First-principles data

(1 0 0) TiNiSi2 surface in Pmn21, No. 31, 7.6 Å film | GGA-PBEsol | work function 4.35 eV
(11-20) AuSbTe2 surface in R3m, No. 160, 8.3 Å film | GGA-PBE | density of states within about 0.2 eV of the Fermi level 0.581 states/eV per atom
CuIn2 in C2/m, No. 12 | GGA-PBEsol | formation energy 0.10 eV per atom
Ta in Im-3m, (110) surface, 13.9 Å film | GGA-PBEsol | work function 4.85 eV [expt.: work function = 4.8 eV (bcc, single crystal, (110) face, thermionic emission)]
TiW in Cmmm, (100) surface, 7.8 Å film | EAM (force field) | surface energy 2.25 J/m²
(0 1 0) In3Al2GaP3As3 surface in Cm, No. 8, 12.3 Å film | GGA-PBEsol | electron affinity 4.15 eV
Sn3SiGe2C2 in P3m1 | GGA-PBEsol | volume 19.4 Å³ per atom
CuTaO3 in Cmcm, No. 63, neutral O monovacancy (2-fold site), 30-atom cell, from the pure elements | r²SCAN (remark: doubtful: it relaxed to a cell whose proportions differ from the given one's by over 8%) | formation energy 5.65 eV
TiMo2RuN2 in Imm2, No. 44 | GGA-PBEsol | volume 11.5 Å³ per atom
(11-20) NiAl2 surface in P-3m1, No. 164, 7.0 Å film | GGA-PBEsol | work function 4.32 eV
Ga4Te2SeS in Cm, No. 8 | LDA | calculated smallest direct gap 0.473 eV
ZrTi2N3 in C2/m, No. 12 | r²SCAN | density of states within about 0.4 eV of the Fermi level 0.388 states/eV per atom
Hf2Pd in I4/mmm, Zr substituting for Hf, 25% Zr | MS2 | density of states within about 0.4 eV of the Fermi level 0.665 states/eV per atom
(1 0 0) CuAs2 surface in Pnnm, No. 58, 7.1 Å film | GGA-PBE | work function 4.21 eV
B3PN2 in Cmc21 | GGA-PBE | Vickers hardness (empirical estimate) 37.96 GPa | longitudinal speed of sound in a polycrystal 13.54 km/s | transverse speed of sound in a polycrystal 8.774 km/s | elastic Debye temperature 1448 K
HfCr2 in P63/mmc, neutral Cr vacancy (site 1 of 2), 36-atom cell, Hf-rich | MACE-MPA-0 (machine-learned potential) | formation energy 2.50 eV
ZrO2 in Pca21, (100) surface, 8.0 Å film | PBE0@PBE | electron affinity 2.40 eV [expt.: ZrO2 (phase not stated): electron affinity = 2.07 eV]
(1 0 0) Ga3Al2Sb5 surface in Imm2, No. 44, 6.5 Å film | GGA-PBEsol | ionization potential 4.67 eV
TiIrSi2 in P21/m | GGA-PBE | formation energy -0.61 eV per atom
(1 0 0) NaHS surface in P21/m, No. 11, 11.3 Å film | LDA | ionization potential 5.19 eV
Sb2SSeTe, neutral Te vacancy (6-fold site) in a sheet, 20-atom cell, from the pure elements | GGA-PBEsol | formation energy 1.47 eV
fcc Pd | GGA-PBEsol | density of states within about 0.2 eV of the Fermi level 2.116 states/eV per atom | mean Fermi velocity 2.981 10⁵ m/s
Hf4TiSnS12 in P-1 | MACE-MPA-0+D3(BJ) (machine-learned potential) | formation energy -1.43 eV per atom
HfZr3O8 in P-4m2, No. 115, neutral O monovacancy (site 4 of 4), 48-atom cell | GGA-PBEsol | calculated widest gap near the Fermi level 2.845 eV | calculated gap between filled and empty levels 1.073 eV